Calculations on D03 CoFe3 with MACE-MPA-0 (machine-learned potential) yield a bulk elastic modulus of 210 GPa.
Calculations on GaAlAsSb (Pmm2) with PBE+D3(BJ) yield a bulk elastic modulus of 60 GPa.